First-principles data

HSE06 run on α-aluminum(III) oxide (space group R-3c, rhombohedral), Cu–N defect pair (Cu_i–N_O), charge +2, spin 1, about C1 symmetry, nucleus: O with 4 Al at 1.86 to 1.99 Å, 4.59 Å from the atom with the most spin finished: isotropic hyperfine interaction with the oxygen-17 nucleus = -4.41 MHz, electron–nuclear dipolar coupling constant T for ¹⁷O (A∥ = A_iso + 2T) = -2.08 MHz, quadrupolar coupling constant χ of oxygen-17 = 2.41 MHz, quadrupolar asymmetry parameter ηQ = 0.51, local spin population from Voronoi analysis = 0.023 electrons, s-projected spin magnetization within the atom's PAW sphere = 0.001 electrons
HSE06 run on β-gallium sesquioxide, In–Fe defect pair (In_Ga–Fe_Ga), charge 0, spin 5/2, on the Ga site with 6 O at a mean 2.00 Å and the Ga site with 6 O at a mean 2.00 Å, about C1 symmetry, nucleus: O with 1 Ga at 1.82 Å, 1 Fe at 1.94 Å and 1 In at 2.10 Å, 1.94 Å from the atom with the most spin finished: isotropic hyperfine interaction with the oxygen-17 nucleus = -14.1 MHz, electron–nuclear dipolar coupling constant T for ¹⁷O (A∥ = A_iso + 2T) = -2.33 MHz, quadrupolar coupling constant χ of oxygen-17 = 3.90 MHz, quadrupolar asymmetry parameter ηQ = 0.75, local spin population from Voronoi analysis = 0.140 electrons, s-projected spin magnetization within the atom's PAW sphere = 0.009 electrons
HSE06 run on monoclinic ZrO2 (space group P21/c), Cl on O's site next to N on O's site, charge +3, spin 1/2, on the O site with 3 Zr at a mean 2.09 Å and the O site with 3 Zr at a mean 2.09 Å, about C1 symmetry, nucleus: O with 3 Zr at 2.07 to 2.14 Å, 2.7 Å from the atom with the most spin finished: isotropic hyperfine interaction with the oxygen-17 nucleus = -9.22 MHz, electron–nuclear dipolar coupling constant T for ¹⁷O (A∥ = A_iso + 2T) = -4.90 MHz, quadrupolar coupling constant χ of oxygen-17 = -1.03 MHz, quadrupolar asymmetry parameter ηQ = 0.35, local spin population from Voronoi analysis = 0.028 electrons, s-projected spin magnetization within the atom's PAW sphere = 0.001 electrons
DD-PBE0 on HSE06 geometries run on rutile titanium(IV) oxide, Ir atom occupying a Ti lattice site (Ir_Ti), charge +1, spin 1, about D2h symmetry, nucleus: O with 3 Ti at 1.88 to 1.99 Å, 5.39 Å from the atom with the most spin, mean of 4 alike finished: isotropic hyperfine interaction with the oxygen-17 nucleus = -0.24 MHz, electron–nuclear dipolar coupling constant T for ¹⁷O (A∥ = A_iso + 2T) = -0.39 MHz, local spin population from Voronoi analysis = 0.005 electrons
HSE06 run on rutile tin(IV) oxide (space group P4_2/mnm, tetragonal), Ru atom occupying a Sn lattice site (Ru_Sn), charge 0, spin 1, about D2h symmetry, nucleus: O with 1 Ru at 1.99 Å and 2 Sn at 2.10 Å, 1.99 Å from the atom with the most spin, mean of 2 alike finished: isotropic hyperfine interaction with the oxygen-17 nucleus = -0.86 MHz, electron–nuclear dipolar coupling constant T for ¹⁷O (A∥ = A_iso + 2T) = -4.85 MHz, quadrupolar coupling constant χ of oxygen-17 = 6.48 MHz, quadrupolar asymmetry parameter ηQ = 0.33, local spin population from Voronoi analysis = 0.088 electrons, s-projected spin magnetization within the atom's PAW sphere = 0.001 electrons
HSE06 run on hafnium zirconate (space group Pc, monoclinic), Ta atom occupying a Hf lattice site (Ta_Hf), polar orthorhombic phase, Hf and Zr in alternate (001) planes, charge -2, spin 1/2, about C1 symmetry, nucleus: O with 2 Hf at 2.13 to 2.26 Å and 2 Zr at 2.15 to 2.25 Å, 3.7 Å from the atom with the most spin (remark: this charge is never the stable one) finished: isotropic hyperfine interaction with the oxygen-17 nucleus = -6.59 MHz, electron–nuclear dipolar coupling constant T for ¹⁷O (A∥ = A_iso + 2T) = -1.44 MHz, quadrupolar coupling constant χ of oxygen-17 = -1.46 MHz, quadrupolar asymmetry parameter ηQ = 0.22, local spin population from Voronoi analysis = 0.021 electrons, s-projected spin magnetization within the atom's PAW sphere = 0.001 electrons
PBEsol on HSE06 geometries run on monoclinic hafnium(IV) oxide, Y–Si defect pair (Y_Hf–Si_Hf), charge 0, spin 1/2, about C1 symmetry, nucleus: O with 1 Si at 1.74 Å, 1 Hf at 2.24 Å and 1 Y at 2.77 Å, 2.13 Å from the atom with the most spin (remark: a lower, rearranged state exists) finished: isotropic hyperfine interaction with the oxygen-17 nucleus = -45.4 MHz, electron–nuclear dipolar coupling constant T for ¹⁷O (A∥ = A_iso + 2T) = -66.8 MHz, quadrupolar coupling constant χ of oxygen-17 = 7.38 MHz, local spin population from Voronoi analysis = 0.425 electrons
r²SCAN on HSE06 geometries run on c-diindium trioxide, Ti–C defect pair (Ti_In–C_O), charge +2, spin 1/2, on the In site with 6 O at a mean 2.19 Å, about C1 symmetry, nucleus: O with 4 In at 2.11 to 2.25 Å, 3.45 Å from the atom with the most spin (remark: in a test radical the isotropic part was over 25% off the all-electron value) finished: isotropic hyperfine interaction with the oxygen-17 nucleus = -10.6 MHz, electron–nuclear dipolar coupling constant T for ¹⁷O (A∥ = A_iso + 2T) = -4.03 MHz
r²SCAN on HSE06 geometries run on tetragonal strontium titanium trioxide (space group I4/mcm, tetragonal), Ag atom occupying a Ti lattice site (Ag_Ti), charge -1, spin 1, about C1 symmetry, nucleus: O with 1 Ti at 1.84 Å, 1 Ag at 2.09 Å and 3 Sr at 2.57 to 2.77 Å, 2.09 Å from the atom with the most spin, mean of 3 alike (remark: some of the distortion may be the host's own; in a test radical the isotropic part was over 25% off the all-electron value) finished: isotropic hyperfine interaction with the oxygen-17 nucleus = -40.2 MHz, electron–nuclear dipolar coupling constant T for ¹⁷O (A∥ = A_iso + 2T) = -12.5 MHz
DD-PBE0 on HSE06 geometries run on cubic yttrium sesquioxide, H–Hf defect pair (H_i–Hf_Y), charge +1, spin 1/2, on the Y site with 6 O at a mean 2.28 Å, about C1 symmetry, nucleus: O with 4 Y at 2.24 to 2.33 Å and 1 H at 2.52 Å, 2.52 Å from the atom with the most spin (remark: this charge is never the stable one) finished: isotropic hyperfine interaction with the oxygen-17 nucleus = -13.3 MHz, electron–nuclear dipolar coupling constant T for ¹⁷O (A∥ = A_iso + 2T) = -8.69 MHz, quadrupolar coupling constant χ of oxygen-17 = -1.07 MHz, local spin population from Voronoi analysis = 0.049 electrons
HSE06 run on MgO (space group Fm-3m), Na on Mg's site, charge 0, spin 1/2, about Cs symmetry, nucleus: O with 5 Mg at 2.02 to 2.12 Å and 1 Na at 2.21 Å, 3.09 Å from the atom with the most spin (remark: HSE06, which gave the structure, may spread the hole too far; its structure isn't quite that of the measured centre) finished: isotropic hyperfine interaction with the oxygen-17 nucleus = -3.25 MHz, electron–nuclear dipolar coupling constant T for ¹⁷O (A∥ = A_iso + 2T) = -8.50 MHz, local spin population from Voronoi analysis = 0.051 electrons, s-projected spin magnetization within the atom's PAW sphere = 0.001 electrons, integrated p spin density inside the atomic PAW sphere = 0.045 electrons